At the r2SCAN level, an O atom (bonded to 3 In and 1 Zn; 2.70 Å from the defect) at an O vacancy holding two H (charge +2; as one H on metal and a hydroxyl; the missing O was bonded to 2 In, 1 Ga and 1 Zn; nearest metals In at 1.6 Å, Ga at 2.4 Å, In at 2.5 Å, Zn at 2.8 Å and In at 3.7 Å) in amorphous indium gallium zinc oxide with an atomic ratio of In:Ga:Zn = 4:1:1 (remark: such values missed their lab check; a learned potential made the glass) shows a C_Q(¹⁷O) of 3.57 MHz and an asymmetry parameter η of the electric field gradient tensor of 0.47.